DFT results

Li₂C₆H₄O₈S₂·2H₂O [P1̄, No. 2], mobile holes (h⁺) by r²SCAN+SOC (remark: The holes are so heavy that they may hop rather than move in bands, which the calculation assumes) => Seebeck coefficient at 300 K (doping 1e+18 per cm³) 736 μV/K, Seebeck coefficient at 300 K (doping 1e+19 per cm³) 538 μV/K, Seebeck coefficient at 300 K (doping 1e+20 per cm³) 339 μV/K, Seebeck coefficient at 300 K (doping 1e+21 per cm³) 137 μV/K
CsCl-type SrO, electron carriers by r²SCAN+SOC => Seebeck coefficient at 300 K (doping 1e+18 per cm³) -511 μV/K, Seebeck coefficient at 300 K (doping 1e+19 per cm³) -315 μV/K, Seebeck coefficient at 300 K (doping 1e+20 per cm³) -135 μV/K, Seebeck coefficient at 300 K (doping 1e+21 per cm³) -35 μV/K
KSe₃ [C2, No. 5], mobile holes (h⁺) by r²SCAN+SOC (remark: The undoped crystal's own electrons and holes change the coefficient by 10 μV/K or more up to 10¹⁸ per cm³ at 600 K and up to 10¹⁹ at 900 K, and the second set's often at heavier doping and lower temperature too. Those values, of which some even have their sign reversed, hang on the gap, and on giving electrons and holes the same relaxation time. r2SCAN usually makes a gap too narrow. HSE06 gives these bands a gap of 1.12 eV) => Seebeck coefficient at 300 K (doping 1e+18 per cm³) 480 μV/K, Seebeck coefficient at 300 K (doping 1e+19 per cm³) 285 μV/K, Seebeck coefficient at 300 K (doping 1e+20 per cm³) 118 μV/K, Seebeck coefficient at 300 K (doping 1e+21 per cm³) 36 μV/K
Cu₉SbAs₂S₁₂ [I4̄2m, No. 121], mobile holes (h⁺) by r²SCAN+SOC (remark: The undoped crystal's own electrons and holes change the coefficient by 10 μV/K or more up to 10²⁰ per cm³ at 300 K, up to 10²⁰ at 600 K and up to 10²¹ at 900 K, and the second set's often at heavier doping and lower temperature too. Those values hang on the overlap, and on giving electrons and holes the same relaxation time. r2SCAN can close a real gap. HSE06 gives these bands a gap of 0.62 eV) => Seebeck coefficient at 300 K (doping 1e+18 per cm³) 36 μV/K, Seebeck coefficient at 300 K (doping 1e+19 per cm³) 43 μV/K, Seebeck coefficient at 300 K (doping 1e+20 per cm³) 86 μV/K, Seebeck coefficient at 300 K (doping 1e+21 per cm³) 51 μV/K
CaMg2Bi2 [P-3m1], holes by r²SCAN+SOC (remark: The undoped crystal's own electrons and holes change the coefficient by 10 μV/K or more up to 10¹⁸ per cm³ at 600 K and up to 10¹⁹ at 900 K, and the second set's often at heavier doping and lower temperature too. Those values hang on the gap, and on giving electrons and holes the same relaxation time. r2SCAN usually makes a gap too narrow. HSE06 gives these bands a gap of 0.51 eV) => Seebeck coefficient at 300 K (doping 1e+18 per cm³) 321 μV/K, Seebeck coefficient at 300 K (doping 1e+19 per cm³) 162 μV/K, Seebeck coefficient at 300 K (doping 1e+20 per cm³) 62 μV/K
Zn₂AlAsO₆ [C2/c, No. 15], electron carriers by HSE06+SOC => Seebeck coefficient at 300 K (doping 1e+18 per cm³) -351 μV/K, Seebeck coefficient at 300 K (doping 1e+19 per cm³) -166 μV/K, Seebeck coefficient at 300 K (doping 1e+20 per cm³) -47 μV/K
layered perovskite Ca₂Nb₂O₇ [P2₁, No. 4], mobile holes (h⁺) by HSE06+SOC (remark: The holes are so heavy that they may hop rather than move in bands, which the calculation assumes) => Seebeck coefficient at 300 K (doping 1e+18 per cm³) 719 μV/K, Seebeck coefficient at 300 K (doping 1e+19 per cm³) 521 μV/K, Seebeck coefficient at 300 K (doping 1e+20 per cm³) 323 μV/K, Seebeck coefficient at 300 K (doping 1e+21 per cm³) 132 μV/K
CuBC4N4 [P-43m], electrons by r²SCAN+SOC => Seebeck coefficient at 300 K (doping 1e+18 per cm³) -782 μV/K, Seebeck coefficient at 300 K (doping 1e+19 per cm³) -584 μV/K, Seebeck coefficient at 300 K (doping 1e+20 per cm³) -386 μV/K, Seebeck coefficient at 300 K (doping 1e+21 per cm³) -192 μV/K
Cu2SnSeS2 [Cmc21], holes by r²SCAN+SOC (remark: The undoped crystal's own electrons and holes change the coefficient by 10 μV/K or more up to 10¹⁹ per cm³ at 300 K, up to 10²⁰ at 600 K and up to 10²⁰ at 900 K, and the second set's often at heavier doping and lower temperature too. Those values, of which some even have their sign reversed, hang on the gap, and on giving electrons and holes the same relaxation time. r2SCAN usually makes a gap too narrow. HSE06 gives these bands a gap of 0.60 eV) => Seebeck coefficient at 300 K (doping 1e+18 per cm³) -50 μV/K, Seebeck coefficient at 300 K (doping 1e+19 per cm³) 90 μV/K, Seebeck coefficient at 300 K (doping 1e+20 per cm³) 179 μV/K, Seebeck coefficient at 300 K (doping 1e+21 per cm³) 65 μV/K
YAgSn [P63mc], electrons by r²SCAN+SOC (remark: The undoped crystal's own electrons and holes change the coefficient by 10 μV/K or more up to 10²¹ per cm³ at 300 K, up to 10²¹ at 600 K and up to 10²¹ at 900 K, and the second set's often at heavier doping and lower temperature too. Those values hang on the overlap, and on giving electrons and holes the same relaxation time. r2SCAN can close a real gap. HSE06 gives these bands no gap) => Seebeck coefficient at 300 K (doping 1e+18 per cm³) -15 μV/K, Seebeck coefficient at 300 K (doping 1e+19 per cm³) -15 μV/K, Seebeck coefficient at 300 K (doping 1e+20 per cm³) -15 μV/K, Seebeck coefficient at 300 K (doping 1e+21 per cm³) -15 μV/K
La3SbO7 [Cmcm], electrons by r²SCAN+SOC => Seebeck coefficient at 300 K (doping 1e+18 per cm³) -443 μV/K, Seebeck coefficient at 300 K (doping 1e+19 per cm³) -250 μV/K, Seebeck coefficient at 300 K (doping 1e+20 per cm³) -91 μV/K, Seebeck coefficient at 300 K (doping 1e+21 per cm³) -23 μV/K
ZrAsO₄ [Cm, No. 8], mobile holes (h⁺) by r²SCAN+SOC => Seebeck coefficient at 300 K (doping 1e+18 per cm³) 721 μV/K, Seebeck coefficient at 300 K (doping 1e+19 per cm³) 522 μV/K, Seebeck coefficient at 300 K (doping 1e+20 per cm³) 325 μV/K, Seebeck coefficient at 300 K (doping 1e+21 per cm³) 138 μV/K